{"compound": "C1 Fe1 N2(11-20)", "space_group": "P63/mmc, #194", "system": "film thickness 6.1 Å", "method": "DFT (PBEsol)", "remark": "not the ground state", "work function [eV]": 4.6}
{"compound": "Au2 Cu1 Pd2", "space_group": "C2/m, #12", "method": "AM05", "remark": "doubtful: it includes the strain energy of another functional's geometry", "formation energy [eV per atom]": -0.1}
{"compound": "Co4 Fe4 Ni5", "space_group": "I4/m, #87", "system": "neutral vacant Ni site (next to 4 Fe and 8 Ni), 26 atoms per supercell, pure elements as reference", "method": "vdW-DF2", "remark": "doubtful: it includes the strain energy of another functional's geometry", "formation energy [eV]": 0.7}
{"compound": "Pt5 Sc2 Zn1(100)", "space_group": "Pbam, #55", "system": "film thickness 11.1 Å", "method": "r2SCAN meta-GGA", "density of states within about 0.2 eV of the Fermi level [states/eV per atom]": 0.311}
{"compound": "W2Mo2Co", "space_group": "Cm", "method": "r2SCAN meta-GGA", "density of states within about 0.2 eV of the Fermi level [states/eV per atom]": 0.675, "spin polarisation near the Fermi level [%]": -2.64, "largest spin moment on one atom [μB]": 1.855}
{"compound": "Hf1 O5 Y2", "space_group": "Cmcm, #63", "method": "vdW-DF-C09", "calculated smallest direct gap [eV]": 4.361}
{"compound": "4H(b)-TaSe2", "system": "Na on the Ta site (site 2 of 2), doped with 25% sodium", "method": "rVV10", "density of states within about 0.4 eV of the Fermi level [states/eV per atom]": 0.618}
{"compound": "Cl6 Mo1 Na3", "space_group": "P-31c, #163", "method": "BEEF-vdW", "largest spin moment on one atom [μB]": 2.496}
{"compound": "Fe8 Mo3 Ru1", "space_group": "P3m1, #156", "method": "DFT (PBEsol)", "lattice constant a [Å]": 4.602, "lattice constant c [Å]": 7.587}
{"compound": "ordered Zr1.25Ti0.75N", "space_group": "Pmm2, #25", "method": "DFT (PBEsol)", "density of states within about 0.4 eV of the Fermi level [states/eV per atom]": 0.553}
{"compound": "Mo3 O8 Zn2", "space_group": "P63mc, #186", "system": "As on the O site (next to 2 Mo and 1 Zn), on 1 of 16 sublattice sites", "method": "HSE06 hybrid DFT", "remark": "doubtful: it includes the strain energy of another functional's geometry", "substitution energy [eV]": 5.8}
{"compound": "Ba2 I2 Mg1 S2(100)", "space_group": "I4/mmm, #139", "system": "film thickness 7.4 Å", "method": "vdW-DF3-opt1", "electron affinity [eV]": 2.7}
{"compound": "Cr1 Mn1 Nb2", "space_group": "Fm-3m, #225", "method": "r2SCAN+rVV10", "remark": "doubtful: it includes the strain energy of another functional's geometry", "formation energy [eV per atom]": 0.1}
{"compound": "Ag1 Al1 S1 Te1", "space_group": "I212121, #24", "method": "DFT (PBEsol)", "formation energy [eV per atom]": -0.5}
{"compound": "Au1 Hg3 Pt4 Zr1", "space_group": "Fmm2, #42", "method": "WC", "remark": "doubtful: it includes the strain energy of another functional's geometry", "energy of mixing from ZrPt4Au4 and ZrPt4Hg4 in the I4/mmm structure [meV/atom]": 1.594}
{"compound": "CaWO4", "space_group": "C2/c", "system": "neutral O vacancy, 24-atom cell", "method": "r2SCAN meta-GGA", "mean outward shift of the defect site's first shell of neighbours [Å]": 0.028, "largest shift of a host atom [Å]": 0.163}
{"compound": "Al2 As1 Ga2 In2 N3 P2", "space_group": "P1, #1", "method": "DFT (PBEsol)", "formation energy [eV per atom]": -0.3}
{"compound": "Rh4Pd", "space_group": "Immm", "method": "r2SCAN meta-GGA", "lattice constant a [Å]": 2.704, "lattice constant b [Å]": 3.812, "lattice constant c [Å]": 13.53, "density [g/cm³]": 12.34, "mean distance to the nearest neighbour [Å]": 2.668, "mean distance from Rh to its 12 nearest neighbours [Å]": 2.698}
{"compound": "As1 Ba1 Cu1", "space_group": "P63/mmc, #194", "system": "neutral vacant Ba site, 24-atom supercell", "method": "r2SCAN+SOC", "remark": "doubtful", "density of states within about 0.4 eV of the Fermi level [states/eV per atom]": 0.336}
{"compound": "Ge1 Ni2 Pt4 Si2", "space_group": "Pm, #6", "system": "In on the Si site (site 2 of 2), on 1 of 8 sublattice sites", "method": "r2SCAN meta-GGA", "lattice constant a [Å]": 6.422, "lattice constant b [Å]": 3.598, "lattice constant c [Å]": 6.339, "mean distance from the doped site to its 9 nearest neighbours [Å]": 2.665, "change in volume per atom [%]": 2.450}
{"compound": "O3 Pd1 Se1", "space_group": "C2/m, #12", "system": "2D sheet, 3-layer slab", "method": "rVV10", "hole mass (harmonic mean over directions) [m_e]": 1.841}
{"compound": "K2PbCr2O8", "space_group": "R-3m", "system": "neutral Pb-on-Cr antisite, 26-atom cell, from the pure elements", "method": "DFT (PBEsol)", "remark": "doubtful: the cell's symmetry or starting geometry may have kept it from a lower structure", "formation energy [eV]": 9.8}
{"compound": "Ga2 La2 Zn1", "space_group": "C2/m, #12", "system": "neutral vacant Ga site (9-fold site), 30-atom supercell", "method": "r2SCAN meta-GGA", "density of states within about 0.4 eV of the Fermi level [states/eV per atom]": 0.670}
{"compound": "O4 Sc1 Ta1", "space_group": "P2/m, #10", "system": "neutral antisite Ta on the Sc sublattice, 24-atom supercell", "method": "optB88-vdW", "remark": "doubtful: the k-mesh, or the interpolation on it, may be too coarse", "net spin moment of the cell [μB]": 0.489, "largest spin moment on one atom [μB]": 0.397}